Calculated properties

tin(IV) selenide, two-dimensional crystal, bilayer, parallel stacking, Se over Sn by PET-MAD-S 1.6+D3(BJ) (machine-learned potential) -> bilayer binding energy 0.293 J/m²
SnSeTe, sheet by DFT (PBE) (remark: doubtful) -> workfunction 5.5 eV
HfTiN (Pmn21) by r2SCAN meta-GGA (remark: doubtful: it includes the strain energy of another functional's geometry) -> formation energy -1.4 eV/atom
MoWSSe3 (P3m1, trigonal), (1,1) superlattice by PBE+D3(BJ) -> volumetric mass density 7.955 g/cc, average nearest-neighbor distance ⟨d_NN⟩ 2.489 Å, a 3.244 Å, lattice parameter c 12.56 Å, average bond length from W to its 6 closest atoms 2.528 Å, average bond length from Mo to its 6 closest atoms 2.470 Å